optB88-vdW on rev-vdW-DF2 geometries predicts that an ordered monolayer of the thiol C11H24OS (R-SH → RS* + H*, R = 11-hydroxyundecyl, H* on a surface anion) on clean (10-10) facet of AlN (3.24 × 10¹⁴ molecules/cm², 1 per cell) (remark: this kind of calculation missed its lab check; such changes were mostly too negative) has a change in work function after coating, taken as the vacuum-level step with band bending neglected of -1.71 eV.
rev-vdW-DF2 gives the reaction CoCp(CO)2* → Co(CO)2* + (Cp)* on Si-terminated CoSi2(111) precovered with 6.1 Co per nm² (cell cross-section 1.49 nm^2) (remark: this method missed its lab check on clean surfaces' barriers; an adsorbed state may be short-lived; it may split as it lands; DFT didn't follow the whole path) a barrier height from the adsorbed reactant to the transition state of 0.95 eV.
rev-vdW-DF2 predicts that the band of the antisymmetric Si-N stretch of NH bonded to two Si (one mode per cell) at the reacting site after the step N-H* + SiPh(OMe)3 → N-SiPh(OMe)2* + MeOH on (0001)-oriented β-Si3N4 with 6.0 NH2 and 6.0 NH surface species per nm² (supercell cross-section 1.5 nm²) (remark: not checked against measurements; the product may have lower forms) has an out-of-plane IR intensity per cell of 100 km/mol.
harmonic transition-state theory on rev-vdW-DF2 gives the reaction CHNH2* → NH2* + CH* on Al/Cu-terminated η2-CuAl(001) (axes b < c < a) (remark: this method missed its lab check on barriers) a log10 k_fwd (s⁻¹) at 200 °C of 4.2, a log10 k_fwd (s⁻¹) at 300 °C of 6.0, a log10 k_fwd (s⁻¹) at 400 °C of 7.2 and a log10 of the reverse rate coefficient in s⁻¹ per surface site at 300 °C, for unit coverages of the reacting species of -1.6.
RPBE ΔSCF on r2SCAN+rVV10 geometries gives a surface Ti atom (bonded to 5 N, and to Si of the adsorbate; 0.1 Å below the adsorbate-free surface's top heavy atom; one of 2 alike) beside the adsorbed product of the step SiCl3* → SiCl2* + Cl* (earlier: Si2Cl6 dissociates at its bond to SiCl3; SiCl3 = trichlorosilyl) on bare (100) face of TiN (coverage 0.86 × 10¹⁴ cm⁻²) (remark: its lab check passed, but had no case like this; the program warned about the relaxation's electronic state; the product may have lower forms) a Ti 2p3/2 core-level shift with respect to the substrate line of -0.10 eV.
HISS gives an Al_Sn center in rutile SnO2 (space group P4_2/mnm) (spin-polarized, total moment 2 μB at charge state +1 and 1 μB at charge state 0) (remark: such barriers missed their lab check, and real ones can be far lower) a Marcus barrier for electron capture in charge state +1 of 0.46 eV, a classical hole-capture energy barrier from the crossing of the configuration-coordinate curves, initial charge 0 of 0.04 eV and a Marcus hole-capture barrier, q = 0 of 0.04 eV.
PBEsol at r2SCAN's lattice predicts that N on O's site next to a vacancy of Sc in cubic Sc2O3 (space group Ia-3) (charge +1, C1 symmetry) has an average distance between the defect N atom and 2 neighboring O atoms of 1.364 angstrom.
rev-vdW-DF2//r2SCAN+rVV10 predicts that the reaction H2S(g) → SH* + H* (dissociative adsorption; SH goes to the Al atom and H to the Sb atom) at two bonded surface atoms (bare Al and bare Sb) on clean AlSb (110) (periodic surface cell, 1.61 nm²) (remark: r2SCAN+rVV10 missed its lab check on barriers) has an Ea (relative to the adsorbed state) of 0.80 eV, a transition-state energy relative to the separated reactants of -0.09 eV and a barrier for the reverse reaction of 0.64 eV.
transition-state theory with Eckart tunneling on ωB97M-V//ωB97X-D3(BJ) gives the silylation channel of the gas-phase SiF4 + SiH2Cl2 reaction leading to SiHCl2SiF3 + HF (remark: not checked against measurements) a log10 of the per-collision reaction probability at 100 °C in the high-pressure limit of -46.6, a log10 of the per-collision reaction probability at 200 °C in the high-pressure limit of -37.7, a log10 of the per-collision reaction probability at 300 °C in the high-pressure limit of -31.9 and a log10 of the per-collision reaction probability at 400 °C in the high-pressure limit of -27.7.
r2SCAN on HSE06 geometries predicts that Al on Zr's site next to Al on Zr's site in HfZrO4 (space group Pc) (polar orthorhombic phase, Hf and Zr in alternate (001) planes, charge -1, spin 1/2, about C1 symmetry, nucleus: Hf with 7 O at 2.03 to 2.32 Å, 2.21 Å from the atom with the most spin) (remark: this charge is never the stable one; the isotropic part lacks core polarization) has an isotropic hyperfine coupling constant of ¹⁷⁷Hf of -11.8 MHz and a ¹⁷⁷Hf anisotropic hyperfine parameter b (A∥ = a + 2b) of -0.37 MHz.
HSE06 hybrid DFT gives B on La's site in rhombohedral LaAlO3 (space group R-3c) a nearest-neighbour distance dNN of B (neighbour: O), charge +1 of 1.37 angstrom, a boron displacement from the lattice site in the +1 charge state of 1.57 angstrom, a nearest-neighbour distance dNN of B (neighbour: O), charge 0 of 1.37 angstrom, a boron displacement from the lattice site in the 0 charge state of 1.56 angstrom, a nearest-neighbour distance dNN of B (neighbour: O), charge -2 of 1.33 angstrom and a boron displacement from the lattice site in the -2 charge state of 0.78 angstrom.
RPBE on r2SCAN geometries predicts that In on Ti's site in amorphous Ti38B25N37 (mean over sites) (remark: not checked against measurements; a learned potential made the glass; other atoms move most in some hops; some hops end in hardly any well; only 2 sites gave a value; sites were chosen for an easy hop of the host's atom) has a vacancy-mediated migration barrier into an adjacent Ti vacancy of 0.97 eV.